gaseous N2F2⁺, doublet, cation of: difluorodiazene
functional: ωB97X-D3(BJ)
N-F bond length: 1.277 Å
N-N distance: 1.199 Å